Simulation summary

NaLi7Zn4Ge4Se8S8 (space group P1), (010) surface, against: water
functional: r2SCAN+rVV10
remark: from the mean of two faces 0.6 eV apart
semi-local DFT ionization potential (IP): 5.69 eV
electron affinity χ from a semilocal functional: 3.35 eV

orthorhombic Sc2B3C (space group Pmma, #51)
functional: DFT (r2SCAN)
magnetic moment: 0.00 μB per atom

monoclinic MgZnGeSeBrCl3 (space group Pm, #6)
functional: DFT (r2SCAN)
calculated band gap Eg: 2.45 eV

orthorhombic ZrSn2N4 (space group Imma, #74), (1 0 0)-oriented surface
functional: r2SCAN+rVV10
specific surface energy: 2.05 J/m2

hexagonal RbHf7N8 (space group P-6m2, #187)
functional: DFT (r2SCAN)
ΔEf: -1.75 eV/atom

Ra2Ba2O(O2)3 (space group P4/nmm)
functional: hybrid DFT (HSE06)
calculated direct gap Eg^dir: 3.34 eV
calculated Eg^SOC: 3.04 eV
ρ: 6.92 g/cm^3
E_hull (compound itself excluded from the hull): 11 meV/atom

hexagonal Ca3CrN3 (space group P63/m, #176), (0001)-oriented surface, spin-restricted
functional: DFT (r2SCAN)
electron work function: 2.50 eV

rhombohedral ordered CdTe0.5Se0.5 (space group R3m, #160), start: r²SCAN
functional: GW (G0W0 from r2SCAN)
calculated band gap Eg: 1.30 eV

monoclinic ordered Cd0.5Zn1.5I3 (space group P21/m, #11)
functional: r2SCAN+rVV10
ΔEf: -0.56 eV/atom

PtGeSe (space group P213)
functional: DFT (r2SCAN)
ρ: 10.34 g/cm^3
E_hull (compound itself excluded from the hull): 22 meV/atom
cohesive energy: 4.62 eV/atom
measured: PtGeSe (Pca21): density = 10.57 g/cm³ (X-ray density)

Na3Ca3NbO7 (space group R3), ion: Cu, by: interstitial, directions: 1
functional: HSE06 (on a learned potential's structures, which DFT didn't relax again where its forces were small, with any size correction from that potential's own relaxations, and in HSE06's lattice)
lowest barrier to long-range interstitial Cu migration with the HSE06 hybrid functional: 0.81 eV

Dy3ScS6 (space group Ia-3)
functional: hybrid DFT (HSE06)
remark: 4f levels left out
calculated band gap Eg: 2.99 eV

orthorhombic K3Zn3As2P (space group Cmcm, #63), (1 0 1)-oriented surface
functional: DFT (r2SCAN)
specific surface energy: 0.51 J/m2

Ni4Al3Ge (space group R3)
functional: DFT (r2SCAN)
atomic volume: 12.1 Å^3/atom

tetragonal Ni6Zn2C (space group P4/mmm, #123)
functional: DFT (r2SCAN)
bulk modulus: 201 GPa

tetragonal Fe2PtGe (space group P4/mmm, #123)
functional: DFT (r2SCAN)
magnetic moment: 1.44 μB per atom